Calculated properties

We ran r2SCAN meta-GGA on MnCrTi2O6 (space group P1, triclinic) and found that its net magnetization is 0.10 μB/atom.
When HfGeO4 (space group R-3m, rhombohedral) is calculated with DFT (PBEsol), the E_f is -2.27 eV per atom.
We ran DFT (PBE) on CuAu-ordered In0.5Ga0.5Sb (uniaxially strained by +1.2% along [100]) (remark: without LO-TO splitting) and found that its highest-frequency Γ mode without LO–TO splitting is 199 1/cm.
When Co4NiSi10 (space group Immm) is calculated with DFT (PBEsol), the cell volume per atom is 12.6 A^3/atom.
We ran GFN1-xTB (tight binding) on 3C-SiC (space group F-43m) and found that its relative total energy (R3m phase taken as zero) is -18.98 meV/atom.
We ran PET-OMat-S (machine-learned potential) on Pd5Pt5Ba2 (space group Cmmm, orthorhombic) and found that its VRH shear modulus G is 52.62 GPa and its isotropic Young's modulus in the Voigt–Reuss–Hill (VRH) scheme is 138.2 GPa.
We ran PET-MAD-S 1.6 (machine-learned potential) on Hg2CdSeTe2 (space group P3m1, trigonal) and found that its cell volume per atom is 33.5 A^3/atom.
When VTiO4 (space group I-4m2, tetragonal) ([110], [001] shear strain component = +4.5%) is calculated with PET-OMat-S (machine-learned potential), the E_strain is 3.130 meV/atom and the tangential stress is 1.862 GPa.
When GeSnBr4 (space group P4/nmm) is calculated with rVV10, the ρ is 3.703 g cm⁻³, the mean nearest-neighbor separation is 2.799 Å, the unit-cell parameter a is 5.552 Å, the c-axis length is 14.87 Å and the average distance from the Ge site to its 13 nearest neighbors is 4.006 Å.
When NbTaK2O6 (space group R3m, rhombohedral) ((0001) plane strained biaxially by +4.5%, remaining dimensions unchanged) is calculated with DFT (PBE), the theoretical minimum direct band gap is 2.817 eV.
When ordered Si0.5Ge0.25Sn0.25 (space group Pmm2, orthorhombic) is calculated with DFT (PBE), the DOS near EF (about ±0.2 eV) is 0.099 states/eV per atom.
When LiSbS2 (space group C2/c, monoclinic) (+1.6% uniaxial deformation along [010], cell otherwise fixed) is calculated with SevenNet-0 (machine-learned potential), the E_strain is 0.587 meV/atom and the applied uniaxial stress (σ > 0 for tension) is 0.513 GPa.
We ran MACE-MPA-0 (machine-learned potential) on VNb4Si (space group P4/mcc, tetragonal) and found that its lowest optical phonon frequency at Γ (imaginary shown as negative) is 20.85 1/cm.
When PtCs2I6 (space group Fm-3m, cubic) ((001) biaxial strain, ε = -2.4%) is calculated with DFT (PBEsol), the E_strain is 2.943 meV/atom and the average in-plane stress (σxx + σyy)/2 (tensile > 0) is -0.536 GPa.
When ordered Cd0.75Hg0.25Te (space group Pm, monoclinic) is calculated with PET-OMAD-S+D3(BJ) (machine-learned potential), the cell volume per atom is 33.0 A^3/atom.
When GaS (space group P6_3/mmc, hexagonal) (starting from the wurtzite structure) is calculated with PBE+D3(BJ) (remark: doubtful), the relative total energy (P63/mmc phase taken as zero) is 310.3 meV/atom.
When Bi5SbSe6 (space group P3m1) is calculated with SevenNet-0+D3(BJ) (machine-learned potential), the cell volume per atom is 29.0 A^3/atom.
When LiCuO2 (space group R-3m) is calculated with PBEsol0 (remark: not the ground state), the max. atomic spin moment ms is 0.964 μB.
When BiInAg (space group Imm2, orthorhombic) (uniaxially strained by -2% along [010]) is calculated with r2SCAN+rVV10, the DOS near EF (about ±0.2 eV) is 0.426 states/eV per atom and the Fermi-surface average of vF is 9.659 10⁵ m/s.
We ran SevenNet-0+D3(BJ) (machine-learned potential) on SnSiCO6 (space group P2, monoclinic) and found that its E_f is -1.68 eV per atom.
We ran MACE-MPA-0 (machine-learned potential) on CsNaCd8Bi6 (space group Pmmm) and found that its E_f is -0.09 eV per atom.
When an ultrathin sheet of VHfS2Se2 is calculated with RPBE (remark: doubtful), the work function is 5.31 eV.
We ran mBJ on VO (space group R-3m, rhombohedral) (uniaxially strained by -0.5% along [0001]) and found that its max. atomic spin moment ms is 2.446 μB.
We ran SevenNet-0 (machine-learned potential) on Mg4GeSiO8 (space group I-4, tetragonal) and found that its lowest optical phonon frequency at Γ (imaginary shown as negative) is 115.1 1/cm.
When ordered In0.5Al0.5P (space group P3m1, trigonal) is calculated with DFT (PBE) (remark: doubtful), the electron effective mass m* is 0.14 m0.
When an ultrathin sheet of CdF2 is calculated with HSE06 hybrid DFT, the theoretical bandgap energy is 5.91 eV.
When Mo2Nb2SSe7 (space group P3m1, trigonal) is calculated with GFN1-xTB (tight binding), the DOS near EF (about ±0.4 eV) is 0.521 states/eV per atom.
We ran DFT (PBE) on NbKO2S (space group P4mm, tetragonal) and found that its E_f is -1.99 eV per atom.
We ran MACE-MPA-0 (machine-learned potential) on ZrHfCN (space group P2/m, monoclinic) (uniaxially strained by -1.5% along [001]) and found that its E_strain is 3.830 meV/atom and its applied uniaxial stress (σ > 0 for tension) is -6.669 GPa.
We ran DFT (PBEsol) on TaLi2SbO6 (space group R3, rhombohedral) and found that its lowest optical phonon frequency at Γ (imaginary shown as negative) is 169.4 1/cm, its direction-averaged optical dielectric constant is 4.634, its n_avg (long-wavelength limit, mean over directions) is 2.153 and its birefringence n∥ − n⊥ relative to the optic axis is 0.051.
When an ultrathin sheet of CrCl3 (at the lattice parameters of CrBr3) is calculated with DFT (PBE), the net magnetization is 0.75 μB/atom.
When GeCSi10 (space group Cm, monoclinic) ([010], [001] shear strain component = +2.25%) is calculated with PET-MAD-S 1.6 (machine-learned potential) (remark: without LO-TO splitting), the highest-frequency Γ mode without LO–TO splitting is 670 1/cm.